r2SCAN+rVV10 gives tetragonal O6 Ru1 Sr2 Zr1 (I4/m) ((001)-plane biaxial strain: -4.5%) (remark: doubtful: the average over energy may be far from the value at the Fermi level itself, and can even change the other way) a DOS within ~0.2 eV of EF of 0.280 states/eV per atom. r2SCAN+D3(BJ) predicts that rhombohedral I6 Pb1 Sn1 (R3) (-1.6% axial strain in the [112̄0] direction) has a calculated minimum direct band gap of 1.013 eV. r2SCAN meta-GGA gives monoclinic Hf1 O5 Ti2 (Cm) ((001)-plane biaxial strain: -2.4%) a DOS within ~0.4 eV of EF of 0.288 states/eV per atom, a strain-induced change in total energy of 16.39 meV atom⁻¹ and an avg. in-plane stress (+ = tension) of -9.647 GPa. r2SCAN meta-GGA gives rhombohedral N4 Ti3 Zr1 (R3̄m) ((0001)-plane biaxial strain: +1.6%) a DOS within ~0.2 eV of EF of 0.397 states/eV per atom. DFT (PBE) predicts that hexagonal Mg1 Mn6 Sn6 (P6/mmm) (magnetic moments reversed on every other (0001) plane) has an atomic volume of 17.8 Å^3/atom. MACE-MPA-0 (machine-learned potential) predicts that trigonal Ag6 Co5 Cu1 (P3m1) has a bulk elastic modulus of 114 GPa. r2SCAN meta-GGA gives monoclinic Cl2 Fe1 Ni1 P2 (Pm) (external pressure of 6 GPa) a DOS within ~0.2 eV of EF of 0.488 states/eV per atom. DFT (PBEsol) predicts that rhombohedral Al2 Ga1 O6 Sc1 (R3) has an effective mass of electrons of 0.46 m0. PBE+D3(BJ) gives rhombohedral C3 Si5 (R3m) (external pressure of 2 GPa) a DOS within ~0.2 eV of EF of 0.289 states/eV per atom. DFT (PBEsol) gives tetragonal lead hafnate (P4mm) (+0.8% axial strain in the [001] direction) a strain-induced change in total energy of 0.437 meV atom⁻¹ and a σ (uniaxial, tension positive) of 1.206 GPa. r2SCAN meta-GGA predicts that FeGaAlO4 (Imma) has a magnetic moment of 0.00 μ_B/atom. optB88-vdW gives cubic tungsten trisulphide (Pm3̄m) ((111)-plane biaxial strain: -2.4%) (remark: doubtful) a strain-induced change in total energy of 10.55 meV atom⁻¹.